Simulation summary

r2SCAN gives vanadium diffusing by the vacancy mechanism in nickel monoaluminide in Pm-3m (substitutional on the Ni site, paired with V_Ni) a m_V at the TS of 2.01 Bohr magnetons, a transition-state relaxation volume of 9.8 Å3, a minimum V-Al distance at the transition state of 2.55 angstrom and a minimum V-Ni distance at the transition state of 2.82 angstrom.